Simulation summary

DFT (r2SCAN) run on amorphous InGaZnO4 of low density (5.53 g/cm³), Ga atom (bonded to 4 O; 3.93 Å from the defect) at an O vacancy (charge +2; the missing O was bonded to 1 In, 1 Ga and 1 Zn; nearest metals Zn at 2.4 Å, In at 2.5 Å, Ga at 2.7 Å, Zn at 3.0 Å and In at 3.2 Å) (remark: such values missed their lab check; a learned potential made the glass) finished: ⁷¹Ga quadrupole coupling C_Q (eQV_zz/h) = 18.0 MHz, EFG asymmetry parameter η = 0.70